Formula & Symmetry & Case & Method & Remark & Result \\
\hline
monoclinic CaVO(AsO$_{4}$) & P2$_{1}$, monoclinic & - & Boltzmann equation in the hybrid HSE06 & - & coherence (tunnelling) conductivity normalised to total κ$_{L}$ at 300 K (HSE06 + BTE) 32.73 %; mean relative phonon linewidth at 300 K (HSE06) 3.7 % \\
trigonal CaMg$_{5}$Bi$_{4}$ & P-3m1, trigonal & - & r²SCAN+rVV10 & - & ΔE$_{f}$ -0.5 eV atom⁻¹ \\
trigonal Mg$_{2}$Ni$_{9}$Ge$_{8}$ & P-31m, trigonal & - & r2SCAN meta-GGA & - & ΔE$_{f}$ -0.3 eV atom⁻¹ \\
ScBr3 & R-3c & temperature: 300 & r²SCAN+rVV10 & - & κ$_{L}$ along c at 300 K (r2SCAN-BTE) 3.06 W/(m K) \\
orthorhombic KCr$_{3}$S$_{3}$ & Fmmm, orthorhombic & - & r²SCAN, for the best-conducting or the mean polarisation & - & lowest plasmon energy ħω_p (highest-conductivity or averaged polarization) 1.50 eV \\
tetragonal SrAl$_{2}$Te$_{4}$ & I422, tetragonal & - & r²SCAN+rVV10 & - & bulk modulus 29 GPa \\
hexagonal YbCu$_{2}$Al & P6$_{3}$/mmc, hexagonal & - & r2SCAN meta-GGA & - & total magnetic moment per atom 0.0 μB per atom \\
hexagonal ScHf$_{2}$N$_{3}$ & P6$_{3}$/mmc, hexagonal & - & r2SCAN meta-GGA & - & ΔE$_{f}$ -1.9 eV atom⁻¹ \\
trigonal BeGe$_{4}$Te$_{5}$(11-20) slab & P3m1, trigonal & - & r²SCAN+rVV10 & - & specific surface energy 0.5 J/m2 \\
CaRuIr & Imma & (110) surface & r2SCAN meta-GGA & - & specific surface energy 1.7 J/m2 \\
CeMnO3 & Pnma & (120) surface & r2SCAN meta-GGA & - & specific surface energy 1.2 J/m2 \\
monoclinic AgMgF$_{5}$ & C2/c, monoclinic & wavelength: 193 & HSE06 with independent particles & - & α$_{HSE06}$(193 nm) 88.79 per μm; independent-particle optical dielectric constant from the HSE06 band structure 2.75; constringence from HSE06 hybrid-functional bands 11.6 \\
InAlS2 & R3m & - & HSE06+D3 & - & theoretical VBM–CBM gap 1.9 eV \\
cubic Al$_{16}$SiAs$_{15}$ & I-43m, cubic & - & r2SCAN meta-GGA & - & bulk modulus 75 GPa \\
Mn2FeB4 & Immm & - & r2SCAN meta-GGA & - & ΔE$_{f}$ -0.3 eV atom⁻¹ \\
rhombohedral TlAgBi$_{2}$Se$_{4}$(0001) slab & R-3m, rhombohedral & - & r²SCAN+rVV10 & may be polar & specific surface energy 0.5 J/m2 \\
hexagonal Gd$_{2}$Si$_{3}$O$_{9}$ & P6$_{3}$/mcm, hexagonal & - & HSE06 hybrid DFT & - & theoretical minimum direct band gap 6.47 eV \\
rhombohedral HoOs$_{3}$IrP$_{12}$(11-20) slab & R-3, rhombohedral & - & r2SCAN meta-GGA & - & specific surface energy 1.8 J/m2 \\
monoclinic BeAs$_{2}$ & C2/c, monoclinic & - & r2SCAN meta-GGA & - & theoretical minimum direct band gap 0.63 eV \\
CaSc2Hf3Co4Bi4Te2 & P3m1 & - & r2SCAN meta-GGA & - & ΔE$_{f}$ -0.7 eV atom⁻¹ \\
triclinic C$_{10}$H$_{17}$ & P-1, triclinic & - & HSE06+D3 & - & theoretical minimum direct band gap 3.76 eV; crystallographic density D$_{x}$ 1.07 g/cm^3; energy relative to competing phases 78 meV per atom \\
PdTc2O8 & P-4 & - & G0W0 with the Bethe-Salpeter equation (from r²SCAN) & - & theoretical optical bandgap at the G0W0/BSE level 1.89 eV; energy of the lowest-lying direct excitonic state at the G₀W₀+BSE level 1.89 eV; E$_{b}$ (lowest singlet exciton, G0W0 QP levels) 1.11 eV \\
rhombohedral Mg$_{2}$In$_{4}$Se$_{3}$S$_{5}$ & R3m, rhombohedral & - & r²SCAN+rVV10 & - & total magnetic moment per atom 0.0 μB per atom \\
CdZn3(CN2)4 & C222 & - & r²SCAN+rVV10 & - & ΔE$_{f}$ -0.1 eV atom⁻¹ \\